Cu₃Ni (Pm3̄m), (111) surface plane, slab thickness = 8.2 Å | BLYP | vacuum work function 4.57 eV
Ru₃Co₄ (C2/m), (100) surface plane, slab thickness = 12.4 Å | DFT-r2SCAN | vacuum work function 4.85 eV
TaP (tantalum monophosphide) (P6̄m2), (112̄0) surface plane, slab thickness = 8.3 Å | DFT-PBEsol | vacuum work function 4.00 eV
ScNi₂Si₂ (I4/mmm), (100) surface plane, slab thickness = 7.6 Å | DFT-PBEsol | vacuum work function 4.50 eV
orthorhombic NiGe (Pnma), (010) surface, 6.9 Å film | vdW-DF-cx | vacuum work function 4.48 eV
NiSi (nickel monosilicide) (Pmmn), (010) surface plane, slab thickness = 11.4 Å | DFT-PBE | vacuum work function 4.89 eV; vs experiment: NiSi (Pnma): work function = 4.7 eV
CoCu (P2/m), (001) surface plane, slab thickness = 12.1 Å | DFT-PBEsol | vacuum work function 5.05 eV
V₂RuCoGe₂ (Pmn2₁), (100) surface plane, slab thickness = 7.6 Å | DFT-PBEsol | vacuum work function 4.67 eV
ZrTiBr₂ (P3m1), two-dimensional (2D) nanosheet, layer count 3 | DFT (LDA) | vacuum work function 4.32 eV
Li₃Ga₂ (R3̄m), (0001) surface plane, slab thickness = 13.8 Å | DFT (LDA) | vacuum work function 4.31 eV
Hf₃VSe₈ (C2/m), two-dimensional (2D) nanosheet, 1 monolayer | PBE+D3(BJ) (remark: doubtful) | vacuum work function 5.23 eV
Sr₂MnO₄, (001) thin film, ≈12-Å-thick layer | DFT (LDA) (remark: not the ground state) | vacuum work function 3.52 eV
3R-niobium(IV) sulfide (R3m), two-dimensional (2D) nanosheet, layer count 3 | PBE+D3(BJ) | vacuum work function 6.12 eV
Ti₂Ag (I4/mmm), (110) surface plane, slab thickness = 4.0 Å | DFT-r2SCAN | vacuum work function 3.82 eV
PtNiSi2 (Pmn21), (010) surface, 10.8 Å film | DFT-PBE | vacuum work function 4.86 eV
K (Im-3m), (001) surface, 5.2 Å film | AM05 | vacuum work function 2.10 eV; vs experiment: K (Im-3m): work function = 2.2 eV (value at 0 K)